Calculated properties

hydroxylated (0001) surface of α-quartz SiO₂ (geminal silanols, 9.7 OH/nm²), ordered monolayer of the aminosilane C15H35NSi (O-H* + R-SiMe2(NMe2) → O-SiMe2R* + HNMe2, R = undecyl), 3.25 molecules per square nanometre, with 2 in the computational cell by rev-vdW-DF2 => tail gauche bond count 0 per cell, mean molecule–substrate bond count 1 per molecule, avg. bond length, adsorbate Si to substrate O 1.69 Å
amorphous InGaZnO4 of low density (5.53 g/cm³), Ga atom (neighbours O at 1.86, 1.91, 2.02 and 2.05 Å; H at 1.72 Å; nearest metal Zn at 2.63 Å; 1.72 Å from the defect) at an O vacancy holding one H (charge +1; as H on metal; the missing O was bonded to 1 Ga and 3 Zn; nearest metals Ga at 1.9 Å, Zn at 2.1 Å, Zn at 2.7 Å, Zn at 3.3 Å and Zn at 3.4 Å) by r2SCAN (remark: such values missed their lab check; a learned potential made the glass) => ⁷¹Ga quadrupole coupling constant (C_Q) -20.3 MHz, asymmetry parameter of the nuclear quadrupole interaction 0.37
rhodium monotelluride [P6₃/mmc] by r2SCAN (remark: not checked against measurements) => a-axis Drude plasma energy squared 27.0 eV², squared Drude plasma frequency (ħω_p)² along c 43.4 eV²
amorphous Al2O3 with 7.2 OH per nm², reaction EtI → I* + C2H5* (EtI = iodoethane), 1.11 nm² cell by rev-vdW-DF2//r²SCAN+rVV10 (remark: r2SCAN+rVV10 missed its lab check on barriers; one patch of a glass that a learned potential made; other bonds change too; the slab has a lower form) => surface reaction barrier starting from the adsorbed state 1.33 eV, transition-state energy relative to the separated reactants 0.73 eV
the gas-phase dissociative ionization e⁻ + SnClI → SnCl⁺ + I + 2 e⁻ by CCSD(T)//ωB97X-D3(BJ) (remark: not checked against measurements) => thermodynamic threshold energy at 0 K 9.81 eV
bare ruthenium(0001), HfI4 adsorbed on a full inhibitor layer of pyridine (bound by pyridine → pyridine*; 2.5 per nm²), 1.57 nm² surface unit cell by rev-vdW-DF2//r²SCAN+rVV10 (remark: not checked against measurements) => non-dissociative adsorption energy (negative if bound) -0.58 eV
gas-phase reaction Ba(NEt2)2 → BaH(NEt2) + EtN=CHMe by r²SCAN-D4//PBE0-D3(BJ) (remark: not checked against measurements; the saddle lies below the separated products) => enthalpy of activation at 298 K (one step) 88.5 kJ/mol
reaction HCl* → Cl* + H* on Si-terminated CoSi2(111) precovered with 5.4 SiCl per nm², 1.12 nm² surface supercell by optB88-vdW//rev-vdW-DF2 (remark: not checked against measurements) => reaction energy at infinite separation of the adsorbed species -0.54 eV
bare tungsten(110), dichlorodimethylsilane adsorbed, 1.13 nm² surface unit cell by RPBE//r²SCAN+rVV10 (remark: not checked against measurements) => non-dissociative adsorption energy (negative if bound) 0.39 eV
wurtzite gallium nitride [P6₃mc], interstitial Ni, q = +2, 2 unpaired spins by HSE06 => Ni self-force constant along the softest principal axis 10.7 eV/Å², middle eigenvalue of the on-site force-constant matrix of Ni 17.4 eV/Å², maximum principal value of the onsite force-constant tensor Φ_ii of the nickel atom 17.4 eV/Å²
Si(100)-(2×1), with one F on each dimer atom, etch step (*Si)2(*SiF)GeF + F(g) → (*Si)2GeF2 + *SiF• (F• breaking the Ge-Si dimer bond, from the Ge side; Ge in place of the reacting Si atom), 1.18 nm² cell by r²SCAN+rVV10 => zero-point contribution to the reaction energy, referenced to the separated reactants and taken to the product 0.04 eV
a free-standing (101) film of 6 cation layers cut from rutile (P42/mnm) TiO2, at -2% biaxial strain, bare by HSE06 on r²SCAN+rVV10 geometries (remark: not checked against measurements) => surface energy σ (mean of both faces, relative to the equally strained crystal) 1.15 J m-2, magnitude of the vacuum-level offset between the two faces 0.00 eV
gas-phase reaction Ru(C2H5)Cp(CO) + Si(OH)(NH2)3 → RuH(OSi(NH2)3)(C2H5)Cp(CO), second reactant: a molecular model of a silanol on nitride; surface modeled: silicon nitride by ωB97M-V//ωB97X-D3(BJ) (remark: not checked against measurements) => ΔH‡ (298 K, singlet path, vs. separated reactants) 86.4 kJ/mol
bare (0001) surface of β-Si₃N₄, etch step CHF3(g) → CHF (on 1 N) + 2 F (each on 1 Si), with the surface's Si-N parted (CHF3 breaking its C-F bond), 1.50 nm² supercell by r²SCAN+rVV10 (remark: the surface is metastable, as it has a lower form) => highest occupied orbital energy of the initial slab on the absolute vacuum scale -6.21 eV, lowest unoccupied level of the slab relative to the vacuum level before reaction -3.33 eV, Δμ_z per cell (TS − initial surface, z pointing out of the surface) 0.53 e Å, TS Hirshfeld charge (reacting Si atom) 0.45 e
a free-standing (010) film of 5 cation layers cut from antipolar orthorhombic (Pbca) HfO2, indexed on a 10.0 × 5.2 × 5.0 Å cell, bare by r²SCAN+rVV10 (remark: not checked against measurements) => average bond length d_avg of surface O coordinated to 2 metal atoms 1.95 Å, mean net Bader charge of surface O coordinated to 2 metal atoms -1.21 e, average bond length d_avg of surface O coordinated to 3 metal atoms 2.08 Å, mean net Bader charge of surface O coordinated to 3 metal atoms -1.32 e, average bond length d_avg of surface O coordinated to 4 metal atoms 2.25 Å, mean net Bader charge of surface O coordinated to 4 metal atoms -1.38 e
fragmentation of surface-bound Mo(HCl)(NH)Cl₃ into surface-bound Mo(NH)Cl₃ and HCl on the (001) face of beta-Mo₂N terminated by molybdenum and nitrogen by harmonic transition-state theory on r²SCAN+rVV10//rev-vdW-DF2 (remark: the same calculation in rev-vdW-DF2 missed its lab check on barriers; only an estimate, as no saddle converged) => decadic logarithm of the forward rate coefficient in s⁻¹ at 200 °C 8.0, decadic logarithm of the forward rate coefficient in s⁻¹ at 300 °C 8.8, decadic logarithm of the forward rate coefficient in s⁻¹ at 400 °C 9.4
β-gallium oxide [C2/m], Gd-for-Ga substitution, at the 4i position with 6 O nearest neighbours at 2.00 Å on average by r2SCAN => Bader charge on Gd for defect charge state q = 0 2.19 e
vacuum-separated ZrO₂ (201) slab containing 5 cation planes and constructed from the antipolar orthorhombic structure (space group Pbca), 10.1 x 5.3 x 5.1 Å reference cell for hkl, uncovered surfaces by r²SCAN+rVV10 (remark: not checked against measurements; it may have no barrier to the lower form; only metastable) => average bond length of 2-fold coordinated O at the surface with the higher vacuum level 2.00 Å, ⟨q_Bader⟩ of O bound to 2 cations at the higher-E_vac surface -1.26 e, average bond length of 3-fold coordinated O at the surface with the higher vacuum level 2.13 Å, ⟨q_Bader⟩ of O bound to 3 cations at the higher-E_vac surface -1.31 e
N-decorated O vacancy near the interface of amorphous Al₂O₃ on amorphous InGaZn₄O₇, within non-crystalline Al₂O₃, 0.2 Å from interface no. 1 by HISS (remark: one site in one model; a nearby site is lower; a lower state of another sort isn't counted; a lower structure may be missing; includes a wider rearrangement of the stack; not checked against measurements) => passivation reaction energy referenced to N₂ molecules, with the Fermi level at mid-gap of amorphous InGaZn₄O₇ (negative = exothermic) 2.49 eV, reaction energy for passivating the defect with NH₃ and liberating 3/2 H₂, Fermi level at the middle of the amorphous InGaZn₄O₇ band gap (exothermic negative) 3.72 eV
a-InGaZnO (In:Ga:Zn = 1:3:2), O atom (bonded to 2 Ga and 1 Zn; 3.20 Å from the defect) at interstitial H (charge -1; as H on metal; nearest metals Zn at 1.6 Å, Ga at 1.8 Å, Zn at 2.8 Å, Zn at 2.9 Å and Ga at 2.9 Å) by r2SCAN (remark: not checked against measurements; a learned potential made the glass; usually not the lowest form at this charge; without the cell's charged background, about 0.2 eV higher per unit of positive charge; with the core hole its sign may differ) => initial-state O 1s core-level binding energy shift relative to the O average in the defect-free film 0.12 eV, O 1s binding energy shift in the initial-state approximation, relative to the same atom without the defect 0.16 eV
gas-phase dissociative electron attachment e⁻ + WO2(NMe2)2 → WO(NMe2)2 + O⁻ by PBE0-D3(BJ)//ωB97X-D3(BJ) (remark: not checked against measurements) => thermodynamic threshold energy at 0 K 5.76 eV
Si0.5Ge0.5(100)-(2×1), with one H on each dimer atom, after replacing 3.3 H per nm² by F, 1.23 nm² cell by r²SCAN+rVV10 (remark: one random arrangement of the alloy) => mean Bader charge of added F bonded to 1 Si -0.88 e, average F–Si bond length of added F bonded to 1 Si 1.609 Å
gas-phase dissociative ionization e⁻ + WCp2 → WCp⁺ + Cp + 2 e⁻ by ωB97M-V//ωB97X-D3(BJ) (remark: not checked against measurements; a ground state's spin is unsure) => thermodynamic threshold energy at 0 K 12.25 eV
O at the asymmetric 52.2° grain boundary (3 -4 0)/(2 -11 10) (Σ75) in fcc Rh, lowest arrangement found, 3.69 solute atoms per nm² by r2SCAN (remark: the solute changed the boundary's structure; a lower structure may exist) => minimum O-Rh distance 1.96 Å, avg. Bader charge (O solutes) -0.88 e, average Voronoi volume per O solute atom 11.8 Å3